Computed values

CH3C(C)O adsorbed on Si-terminated MnP-type RhSi(011) (axes b < a < c) precovered with 15.2 Si per nm², 1.58 nm² cell | RPBE//rev-vdW-DF2 (remark: the same calculation in rev-vdW-DF2 missed its lab check on clean surfaces; the surface itself rearranges) | ΔE_form with CH4, H2O and H2 gases as the energy reference: 3.94 eV | coverage-induced change in adsorption energy from the clean surface (positive if weaker): -0.24 eV
5-atom Zn cluster supported on α-cristobalite SiO2(101) with a single-silanol density of 4.9 nm⁻², unreacted adsorbed state | r2SCAN+rVV10 (remark: this method missed its lab check; a larger cell may hold a lower, longer shape; the flat form isn't level) | relative energy of the upright or heaped isomer with respect to the flat-lying isomer: -0.55 eV
Si–N bond cleavage in SiF3-NHSiH3 (silicon nitride cluster model) via acid hydrolysis with aqueous H3O⁺, microsolvated by 2 extra waters, 1 mol/L etchant, associative route | r2SCAN-D4/SMD//B3LYP-D4 (remark: this method missed its lab check; the change with temperature is unreliable; ωB97M-V's Si-N barriers are far below those from measured etch rates) | log10 of the reaction rate per bond in 1/s from the Eyring equation at 80 °C with 1 M etchant: 3.9 | log10 of the reaction rate per bond in 1/s from the Eyring equation at 160 °C with 1 M etchant: 4.1
amorphous Ga-Zn oxide (Ga:Zn = 2:1), Ga atom (with a share of the trapped electrons; neighbours O at 1.89, 1.89 and 1.92 Å; nearest metal Ga at 2.51 Å; 1.46 Å from the defect) at an O vacancy (charge 0; the missing O was bonded to 2 Ga and 1 Zn; nearest metals Ga at 1.5 Å, Ga at 1.6 Å, Zn at 3.3 Å, Ga at 3.3 Å and Ga at 3.5 Å) | LAK on r2SCAN geometries (remark: such values missed their lab check; a learned potential made the glass) | ⁷¹Ga quadrupolar coupling constant C_Q: -20.7 MHz | EFG asymmetry parameter η: 0.70
Si diffusion along the coincidence interface of W(001) with TiN(001), 8:9 supercell match, relative rotation 45°, with the strain (-0.2% and -0.2%) applied to TiN | RPBE (remark: the same calculation in r2SCAN missed its lab check; an idealized interface) | Si–V pair migration energy along [010] (W sites): 2.78 eV | Si–V pair migration energy along [-100] (W sites): 2.78 eV | Si interstitial(cy) migration barrier along [010]: 3.21 eV | Si interstitial(cy) migration barrier along [-100]: 3.12 eV
bare Si(100), with buckled dimers (p(2×2)), band of the rock of CH3 bonded to N (the 2nd highest in wavenumber of 3 such; one mode per cell) at the reacting site after the step SiMe3(NMe2) → SiMe3* + NMe2*, 1.2 nm² cell | rev-vdW-DF2 (remark: not checked against measurements; the product may have lower forms) | surface-normal component of the infrared intensity per cell: 2.4 km/mol
a-Si:H supercell of composition H12Si108 (hydrogen atomic fraction 10%), reaction Si-H + CH3OH → Si-OCH3 + H2 of one molecule with one Si-H bond, lowest of all such bonds tested | r2SCAN+rVV10 (remark: barely checked against measurements; a learned potential made the glass; some cells of the glass have a lower form; probably about 0.2 eV too low, to judge by coupled cluster on molecules) | energy of the transition state with respect to the separated reactants (free molecule and glass): 1.17 eV
rutile germanium oxide (P4_2/mnm), substitutional tungsten on the germanium site (W(Ge)), charge +1, spin 1/2, about D2h symmetry, nucleus: O with 1 W at 1.92 Å and 2 Ge at 1.92 Å, 1.92 Å from the atom with the most spin, mean of 2 alike | DFT-HSE06 | oxygen-17 hyperfine interaction tensor eigenvalue closest to zero: 0.22 MHz | intermediate-magnitude principal value of the ¹⁷O hyperfine tensor: 1.95 MHz | largest-magnitude principal value of the ¹⁷O hyperfine tensor: 4.75 MHz | core correction A1c to the ¹⁷O Fermi-contact hyperfine coupling: -1.70 MHz
HfO2(-111) (monoclinic, fluorinated, F coverage 18.3 nm⁻²), surface Hf atom (bonded to 3 O, 4 F and H; 2.1 Å below the adsorbate-free surface's top heavy atom) beside intact adsorbed SiH2(NHtBu)2, surface coverage 0.76 nm⁻² | r2SCAN+rVV10 (remark: the surface is metastable, as it has a lower form; a bond of the surface opens) | minimum Hf–O bond length: 1.96 Å | largest bond length d(Hf–O): 2.26 Å | minimum Hf–F bond length: 2.03 Å | largest bond length d(Hf–F): 2.39 Å | Hf–H bond length: 2.08 Å
amorphous In-Ga oxide (In:Ga = 2:1), O atom (bonded to 1 In and 2 Ga; 2.84 Å from the defect) at interstitial H (charge -1; as H on metal; nearest metals In at 1.8 Å, In at 2.0 Å, In at 3.0 Å, In at 3.4 Å and Ga at 3.5 Å) | LAK on r2SCAN geometries (remark: such values missed their lab check; a learned potential made the glass; usually not the lowest form at this charge; includes a lasting rearrangement of the glass) | NQCC C_Q for ¹⁷O: 4.62 MHz
hexagonal carborundum (P6_3mc), In substituting for Si at the C-core vacancy-type Frank partial dislocation, 4H polytype, b = 1/4[0001], line direction ⟨11-20⟩, fault plane (0001), lowest-energy core found, one defect every 12.3 Å along the line | DFT-r2SCAN (remark: not checked against measurements) | ε(+1/0) − E_VBM,bulk at the core: 0.87 eV | ε(0/-1) − E_VBM,bulk at the core: 1.26 eV | (0/-1) transition level above the bulk valence band maximum for the defect in bulk material: 0.22 eV
subsurface interstitial H under the Si-terminated ZrSi2(021) surface, axes c < a < b, the most weakly bound atom of an adsorbed layer of 9.8 H atoms/nm² (6 per cell), with the others left on the surface, most stable site 2.58 to 5.16 Å deep | r2SCAN+rVV10 on rescaled rev-vdW-DF2 geometries (remark: the same calculation in rev-vdW-DF2 missed its lab check on pure metals) | ΔE relative to on-surface H: 1.06 eV
Al (Fm-3m), Br trapped at a vacancy, Br next to 12 Al, including the vacancy's formation, Br taken from Br2 gas | PBEsol on rescaled r2SCAN geometries (remark: not checked against measurements) | heat of solution without zero-point correction: 1.46 eV | dissolution energy with r2SCAN zero-point correction: 1.47 eV
tetragonal tantalum trialuminide (I4/mmm), D0₂₂ type, tensile loading along [100] superimposed on 2 GPa hydrostatic tension held fixed, remaining stresses relaxed, stress and strain referred to the hydrostatically stretched state | DFT-r2SCAN | lowest vibrational frequency of a small supercell strained 10% in tension (rigid translations removed, imaginary shown as negative): 1.89 THz | lowest vibrational frequency of a small supercell strained 12.5% in tension (rigid translations removed, imaginary shown as negative): 1.16 THz
TiBr4 adsorbed on Al-terminated Al3Ti(110) precovered with 7.1 Br per nm², 1.4 nm² surface supercell | r2SCAN+rVV10//rev-vdW-DF2 (remark: the same calculation in rev-vdW-DF2 missed its lab check on clean surfaces; the surface itself rearranges; may include the slab's own magnetism; the program warned about an electronic state; the layer has a lower arrangement that the search missed; may include a further rebuilding of the surface; it binds differently on the clean surface) | coverage-induced change in adsorption energy from the clean surface (positive if weaker): 2.00 eV
a-Ga2O3, O atom (bonded to 3 Ga; 2.97 Å from the defect) at an O vacancy holding one H (charge +1; as H on metal; the missing O was bonded to 3 Ga; nearest metals Ga at 1.7 Å, Ga at 1.9 Å, Ga at 2.8 Å, Ga at 2.9 Å and Ga at 3.2 Å) | HSE06 on r2SCAN geometries (remark: such values missed their lab check; a learned potential made the glass) | NQCC C_Q for ¹⁷O: 6.43 MHz
vacuum-separated ZrO2 (100) slab containing 8 cation planes and constructed from the tetragonal structure (space group P42/nmc), indexed in a 3.6 × 3.6 × 5.2 Å basis, double-sided NH3 adsorption, 1 per side per 37 Å² cell | r2SCAN+rVV10 (remark: not checked against measurements; it may have no barrier to the lower form; only metastable) | layer-averaged cation Bader charge (cation layer 1 from the surface, mean of top and bottom): 2.62 e | layer-averaged cation Bader charge (cation layer 2 from the surface, mean of top and bottom): 2.69 e | layer-averaged cation Bader charge (cation layer 3 from the surface, mean of top and bottom): 2.68 e | layer-averaged cation Bader charge (cation layer 4 from the surface, mean of top and bottom): 2.69 e
clean Co(0001), band of the symmetric Co-Cl stretch of Cl bonded to three Co (mixed with the motion of the slab's own bonds; Mo-Cl stretch of Cl bonded to two Co and Mo; one mode per cell) at the reacting site after the step MoCl5 → MoCl4* + Cl*, 0.8 nm² supercell | rev-vdW-DF2 (remark: not checked against measurements; the product may have lower forms) | surface-normal component of the infrared intensity per cell: 1.1 km/mol
an O vacancy near the interface of orthorhombic Hf0.5Zr0.5O2(100) on amorphous Al2O3, 5.9 Å into the orthorhombic Hf0.5Zr0.5O2 from interface 1, total charge +1, reaction: H in the O vacancy → the vacancy + H on a nearby anion | DFT-r2SCAN (remark: one path at one site in one model; the end is hardly a minimum; only H's modes are counted, with one too many at the saddle; not checked against measurements) | zero-point energy correction to the forward activation energy, with hydrogen: 0.051 eV | ΔZPE of the forward barrier for D: 0.036 eV | zero-point vibrational energy correction to the reverse activation barrier, ordinary hydrogen (¹H): -0.060 eV | ΔZPE‡_rev (D): -0.042 eV | ZPE(final state) − ZPE(initial state), H isotope: 0.111 eV | zero-point vibrational energy (ZPVE) correction to the energy of reaction, deuterium case: 0.079 eV
fluorinated α-Al2O3(0001) with 10.2 F/nm², reaction Al* + 3 F* + 2 iPrOH(g) → Al vacancy + AlF(OiPr)2(g) + 2 HF(g) at a top Al atom (originally bonded to 3 F and 3 O), for a reconstructed variant of the surface, lateral cell area 1.37 nm² | ωB97M-V//r2SCAN+rVV10 (remark: r2SCAN+rVV10 missed its lab check on which materials etch; the surface has many rebuilt forms, and lower ones may exist) | net reaction energy per atom removed: 5.57 eV
lone W adatom at a square-microfaceted A step on Ir(111) | transition-state theory on RPBE with r2SCAN+rVV10's prefactor (remark: the same calculation in r2SCAN+rVV10 missed its lab check on barriers) | terrace site-to-site jump frequency per path at 25 °C: 59 s⁻¹ | terrace site-to-site jump frequency per path at 100 °C: 8400 s⁻¹ | terrace site-to-site jump frequency per path at 250 °C: 2.4e+06 s⁻¹ | terrace site-to-site jump frequency per path at 400 °C: 5.5e+07 s⁻¹
In-Ga-Zn oxide (amorphous, 3:1:2 metal atomic ratio), O atom (bonded to 3 In and 1 Zn; 3.67 Å from the defect) at interstitial H (charge +1; as a hydroxyl; nearest metals In at 2.4 Å, In at 2.4 Å, Ga at 2.4 Å, Zn at 2.6 Å and Zn at 3.2 Å) | HSE06 on r2SCAN geometries (remark: such values missed their lab check; a learned potential made the glass) | NQCC C_Q for ¹⁷O: -2.21 MHz
F interstitial in amorphous In-Ga-O (In:Ga = 1:5), average over sites | HSE06 + transition-state theory with r2SCAN prefactors (remark: a learned potential made the glass; not checked against measurements; a lower hop is often missed; one hop doesn't show how mobile it is) | log10 of the lowest-barrier F jump rate, s⁻¹, charge state -1, T = 100 °C: 0.5 | log10 of the lowest-barrier F jump rate, s⁻¹, charge state -1, T = 250 °C: 4.1 | log10 of the lowest-barrier F jump rate, s⁻¹, charge state -1, T = 400 °C: 6.0
zinc-blende gallium(III) phosphide (F-43m), substitutional platinum on the gallium site (Pt(Ga)), lowest-energy structure taken separately for each charge | DFT-HSE06 (remark: the spin is unsure; not checked against measurements) | lowest of the three principal elastic dipole components, charge -1, Fermi level pinned to the VBM (positive = lattice dilation): -10.3 eV | intermediate principal value of the force dipole tensor (elastic dipole, positive for dilation of the crystal) in the -1 charge state, EF at the valence band top: 2.3 eV | largest principal elastic dipole component, q = -1, Fermi level referenced to and set at the VBM (positive sign for lattice dilation): 2.3 eV